DFT results

With HSE06 on r2SCAN+rVV10 geometries, we obtain for Al0.67Sc0.33N, layered hexagonal, buckling suppressed by constraint, Gd dopant on 2.08% of cation sites (σ = 0, single SQS configuration, Al31Sc16GdN48) (remark: not checked against measurements) an E − Ewz of 81.4 meV per formula unit.
With GGA-PBEsol, we obtain for layered hexagonal (held flat) AlN with Ca on 18.8% of the cation sites and compensating vacancies on 6.25% of the N sites (stress-free, one quasi-random Al39Ca9N45 cell) (remark: not checked against measurements) an E − Ewz of 145.7 meV per formula unit.